| crystal | functional | remark | relative energy of substitutional F, referenced to the most stable F state there [eV] | energy penalty for interstitial occupancy by F relative to its most stable state there [eV] |
|---|---|---|---|---|
| diffusion of F in bulk bcc W | r2SCAN | this method missed its lab check | 0.00 | 0.59 |